Simulation summary

RPBE//r²SCAN+rVV10 run on clean Ge(001) 2×1, reaction AlCl3(g) → AlCl2* + Cl* (dissociative adsorption; the two halves go to the two atoms of one dimer) at whichever two nearby dimer atoms give the lowest path (bare Ge and bare Ge), 2.56 nm² supercell (remark: not checked against measurements) finished: adsorption energy before reaction (negative if bound) = -0.88 eV, reaction energy (from the separated reactants to the product) = -0.32 eV, reaction energy (from the separated reactants to the product, at the best site found) = -0.46 eV
HSE06-D3(BJ)//r²SCAN+rVV10 with a CCSD(T) cluster correction run on Si(111) capped by a monolayer of F, one on each topmost Si, etch step (*Si)3Si• + PF5(g) → (*Si)3SiF + PF4(g) (the dangling bond taking F from PF5), 1.15 nm² supercell (remark: not checked against measurements; a structure isn't fully relaxed) finished: adsorption energy before reaction (negative if bound) = -0.21 eV, reaction energy (from the separated reactants to the separated products) = 0.06 eV, reaction energy (from the separated reactants to the adsorbed products, before desorption) = -0.12 eV
r²SCAN+rVV10 run on otherwise H-covered GaN(0001), strained by −3.0% in its plane, reaction NH3(g) + CH3* → NH2* + CH4(g) (exchange with a surface group; the molecule's H atom bonds to the surface group's C atom, and the rest of the molecule stays on the surface) at a surface Ga atom, H on three top atoms in four, a neighbouring Ga bears H, 0.99 nm² cell (remark: not checked against measurements) finished: adsorption energy before reaction (negative if bound) = -1.98 eV, reaction energy (from the separated reactants to the separated products) = -0.89 eV, reaction energy (from the separated reactants to the adsorbed products, before desorption) = -0.66 eV
HSE06-D3(BJ)//r²SCAN+rVV10 run on β-Si₃N₄(0001) surface with 6.0 NH₂/nm² and 6.0 NH/nm², reaction N-SiH(NMe2)2* + NH2 → N-SiH(NMe2)(NMeCH2)* + NH3 (hydrogen abstraction by a radical; following N-H* + SiH(NMe2)3 → N-SiH(NMe2)2* + HNMe2; the grafted Si is bonded to one NH of the surface), cell area 1.50 nm² (remark: not checked against measurements; no other adsorption site was searched) finished: adsorption energy before reaction (negative if bound) = -0.07 eV
RPBE//r²SCAN+rVV10 run on a-SiO₂ (1.4 free OH nm⁻²), etch step (*O)SiF3 + H2O(g) → *OH + SiF3(OH)(g) (H2O breaking the last Si-O back bond; once the site has reacted with 2 HF), initial coordination shell of the reacting Si: 3 F at 1.56, 1.57 and 1.58 Å plus 1 O at 1.59 Å, scissile bond 1.59 Å, supercell area 1.45 nm² (remark: not checked against measurements; one patch of a glass that a learned potential made; one site of one small amorphous model; the surface is metastable, as it has a lower form) finished: adsorption energy before reaction (negative if bound) = -0.13 eV, reaction energy (from the separated reactants to the separated products) = 0.06 eV, reaction energy (from the separated reactants to the adsorbed products, before desorption) = 0.20 eV, desorption energy of the gaseous product = -0.14 eV
HSE06-D3(BJ)//r²SCAN+rVV10 run on hydroxylated α-Al2O3(0001), with 15.3 bridging OH per nm², reaction O-H* + PCl3 → O-PCl2* + HCl (first ligand exchange), 1.37 nm² cell (remark: not checked against measurements) finished: adsorption energy before reaction (negative if bound) = -0.69 eV, reaction energy (from the separated reactants to the separated products) = -0.60 eV, reaction energy (from the separated reactants to the separated products, at the best site found) = -0.74 eV, reaction energy (from the separated reactants to the adsorbed products, before desorption) = -1.23 eV, desorption energy of the gaseous product = 0.64 eV